rhombohedral CdHg4Zn3Se8 (R3m, No. 160) | optB86b-vdW (remark: doubtful: it includes the strain energy of another functional's geometry) | energy of formation -0.4 eV per atom
tetragonal tin disulfide (I-42d, No. 122) | r²SCAN | highest zone-centre vibration of the computed cell 357.2 cm⁻¹
tetragonal Zn3InO4 (I-42m, No. 121) | SG4 | volume 13 Å³ per atom
Pd2AlGaTe8 (P-1) | r²SCAN (remark: doubtful: this method may have relaxed the cell to another structure than the given one) | bulk modulus 45 GPa